First-principles data

DFT-r2SCAN run on Ba2Nb15O32 in R-3 finished: modulus of hydrostatic compression = 135 GPa
DFT-r2SCAN run on Y3NbO7 in P-1, No. 2 finished: modulus of hydrostatic compression = 160 GPa
DFT-r2SCAN run on V7Au in I4/mmm, No. 139 finished: modulus of hydrostatic compression = 173 GPa
r2SCAN+rVV10 run on Na2Mg(SO4)2·16H2O in P-1 finished: modulus of hydrostatic compression = 28.0 GPa
DFT-r2SCAN run on ZrIrIn in P-62m, No. 189 finished: modulus of hydrostatic compression = 157 GPa
r2SCAN+U run on cubic LaTiO3 in Pm-3m finished: modulus of hydrostatic compression = 189 GPa
DFT-r2SCAN run on Co2Sc3B2N3 in I4/mmm finished: modulus of hydrostatic compression = 225 GPa
DFT-r2SCAN run on TaO(AsO4) in P4/n finished: modulus of hydrostatic compression = 75.3 GPa
DFT-r2SCAN run on La2NbPt3Si4 in P-4m2 finished: modulus of hydrostatic compression = 144 GPa
DFT-r2SCAN run on Ta3CoN in P-1, No. 2 finished: modulus of hydrostatic compression = 256 GPa
DFT-r2SCAN run on Ag2HgSiSeS3 in Cm, No. 8 finished: modulus of hydrostatic compression = 52.7 GPa
DFT-r2SCAN run on TiV6Mo2 in C2/m, No. 12 finished: modulus of hydrostatic compression = 157 GPa